Computed values

With HSE06, we obtain for SrMg2RuH8 in P-3m1 a computed VBM–CBM gap of 3.83 eV.